First-principles data

compound; space group; case; functional; remark; result
ZrSnSe₄; #10; temperature: 300; Boltzmann equation in r2SCAN+rVV10; -; "mean width of the phonons, as a share of their frequency, in r2SCAN with dispersion forces at 300 K 5.7 %; share of the lattice thermal conductivity that is tunnelling between modes at 300 K by the Boltzmann equation in r2SCAN 7.00 %"
LiGe₂Te₃; #12; temperature: 300; Boltzmann equation in r2SCAN+rVV10; -; mean width of the phonons, as a share of their frequency, in r2SCAN with dispersion forces at 300 K 11.7 %
SiTe; #166; temperature: 300; Boltzmann equation in r2SCAN+rVV10; -; "mean width of the phonons, as a share of their frequency, in r2SCAN with dispersion forces at 300 K 4.4 %; share of the lattice thermal conductivity that is tunnelling between modes at 300 K by the Boltzmann equation in r2SCAN 3.00 %"
HgZnSn₂As₄; #82; -; Boltzmann equation in r2SCAN+rVV10; -; mean width of the phonons, as a share of their frequency, in r2SCAN with dispersion forces at 300 K 1.4 %
SbAsTe₃; #160; -; Boltzmann equation in r2SCAN+rVV10; relaxed again to a volume 9% larger than its try's; mean width of the phonons, as a share of their frequency, in r2SCAN with dispersion forces at 300 K 12.9 %
Hg₅Te₄Se; #82; temperature: 300; Boltzmann equation in r2SCAN+rVV10; -; mean width of the phonons, as a share of their frequency, in r2SCAN with dispersion forces at 300 K 11.9 %